DFT results

K2CO3 (P21/c) by r2SCAN -> K-projected ⟨ω$_{ph}$⟩ 132 1/cm, C-projected ⟨ω$_{ph}$⟩ 990 1/cm, O-projected ⟨ω$_{ph}$⟩ 454 1/cm
cupromolybdite (Cu$_{3}$Mo$_{2}$O$_{9}$) by r2SCAN and HSE06 -> frequency ω of the strongest infrared-active mode 693 1/cm, intensity of the strongest infrared line 1738 km/mol, total infrared intensity 9639 km/mol, highest polar LO phonon frequency 1013 1/cm